Computed values

| Crystal | Symmetry | Functional | Remark | Result |
|---|---|---|---|---|
| SrO2(001)/cubic BN(100), fit 2 | - | r2SCAN+rVV10 with HSE06 band edges | - | VBO (SrO2 − BN) 0.210 eV; CBO (SrO2 − BN) -0.877 eV |
| PtCoO2(0001)/NdPt2(111) junction | - | r2SCAN+rVV10 | - | work of separation 5.05 J m⁻²; minimum atom–atom distance between film and substrate 2.57 Å; contact potential difference Φ(PtCoO2) − Φ(NdPt2) 1.87 eV |
| Co2Si contact on Si(001) | - | r2SCAN with HSE06 band edges | - | electron injection barrier 0.535 eV; hole injection barrier 0.584 eV |
| FeAs2(010)/CuGaSe2(103) | - | r2SCAN+rVV10 with HSE06 band edges | - | VBO (FeAs2 − CuGaSe2) -0.354 eV; CBO (FeAs2 − CuGaSe2) -0.394 eV |
| P-6m2 InSe(0001) on P4mm BaTiO3(100), fit 2 | - | r2SCAN+rVV10 | - | work of separation 0.338 J m⁻²; minimum atom–atom distance between film and substrate 3.09 Å; interface dipole -0.129 eV |
| CdZnGe2P4 | I-4 | r²SCAN | - | G 46 GPa; Young's modulus E 115 GPa |
| vertical ZrS2/MoSSe heterostructure of monolayers | - | r2SCAN+rVV10 | - | interlayer binding energy 15.7 meV/Å²; interlayer spacing 3.43 Å; interface dipole 0.0973 eV |
| R-3m TlBiTe2(0001) on R-3c Al2O3(01-12), fit 3 | - | r2SCAN+rVV10 | - | work of separation 0.376 J m⁻²; minimum atom–atom distance between film and substrate 2.78 Å; interface dipole -0.608 eV |
| SrN6(001)/SnSe(010) [Cmcm] junction | - | r2SCAN+rVV10 | - | work of separation 0.188 J m⁻²; minimum atom–atom distance between film and substrate 3.30 Å; interface dipole -0.169 eV |
| MgSe(100)/MgS(100) | - | r2SCAN+rVV10 with HSE06 band edges | - | VBO (MgSe − MgS) 0.608 eV; CBO (MgSe − MgS) -0.690 eV |
| rhombohedral Al2O3(0001)/AlAs(111)A junction | - | r2SCAN+rVV10 | - | work of separation 1.43 J m⁻²; minimum atom–atom distance between film and substrate 1.88 Å; interface dipole -1.51 eV |
| Y solute in Cu at 500 K | - | r²SCAN | - | free energy change per solute atom on segregation from the bulk to grain boundaries -1.46 eV; most negative segregation energy -1.65 eV; volume change per dissolved impurity atom 16.6 Å³ |
| Pd(110) on top of monoclinic Al2O3(100) | - | r2SCAN+rVV10 with HSE06 band edges | this method failed a lab check: a barrier's change between two metals on one substrate | electron injection barrier 2.70 eV; hole injection barrier 3.94 eV |
| Mo(110)/single-layer MoS2 | - | r2SCAN+rVV10 with HSE06 band edges | this method failed a lab check: a barrier's change between two contacts, against spectra | electron injection barrier 0.715 eV; hole injection barrier 1.36 eV |
| β-Al0.25In0.25Ga1.5O3/β-Ga2O3 on β-Al0.25In0.25Ga1.5O3(010) | - | a dielectric-dependent hybrid with spin–orbit coupling | this method failed a lab check: barrier for holes | VBO (β-Al0.25In0.25Ga1.5O3 − β-Ga2O3) 0.00445 eV |
| hexagonal GaN(10-10)/AgCd2GaS4(110) | - | r2SCAN+rVV10 with HSE06 band edges | - | VBO (GaN − AgCd2GaS4) -0.634 eV; CBO (GaN − AgCd2GaS4) 0.340 eV |